| Compound | Space group | System | Theory | Result |
|---|---|---|---|---|
| orthorhombic MoCo2 | Cmcm, No. 63 | - | SevenNet-l3i5 (machine-learned potential) | bulk modulus B 262 GPa |
| monoclinic ordered MoSSe0.5Te0.5 | C2/m, No. 12 | isolated sheet, 2 layers thick | HSE06+D3 | conduction band minimum below the vacuum level 4.22 eV |
| Zr2PtGe2 | P4/mbm | (100) surface, 13.1 Å film | PBEsol | work function φ 3.62 eV |
| tetragonal CaNiRuGe2 | I-4m2, No. 119 | - | r2SCAN | unit cell dimension a 4.032 angstrom; unit-cell edge length c 10.53 angstrom; ρ_calc 6.695 g cm⁻³; mean nearest-neighbour (NN) spacing 2.546 angstrom; shortest interatomic contact 2.395 angstrom |